Computed values

tetragonal TlS (space group I4/mcm)
functional: PBEsol
calculated bandgap: 0.25 eV
expt.: band gap = 0.9 eV

Li2SiSO6 (space group R3, rhombohedral)
functional: HSE06
atomic volume: 8.3 Å³/atom

CoNiAs (space group P4/nmm, tetragonal)
functional: PBEsol
N(E) within ~0.2 eV of EF: 0.338 states/eV per atom

VCo2Si3 (space group R3m), +1.5% uniaxial strain along [0001]
functional: r2SCAN
N(E) within ~0.2 eV of EF: 0.369 states/eV per atom

SrCa2Cr3Ni3P6 (space group F222, orthorhombic), at 6 gigapascals
functional: CHGNet 0.3.0 (machine-learned potential)
atomic volume: 14.7 Å³/atom

C4H12F4O2Se2Sn2 (space group P-1, triclinic)
functional: PBEsol+D3(BJ)
remark: doubtful: the cell may not be fully relaxed
hole effective mass mh* harmonically averaged over directions: 2.529 m₀

C10H22 (space group P-1, triclinic), at 2 gigapascals
functional: HSE06+D3
first-shell H bond distance (max.): 1.095 angstrom
relative volume change: -12.06 %

PuOF (space group P4/nmm, tetragonal)
functional: r2SCAN
remark: doubtful
calculated bandgap: 0.00 eV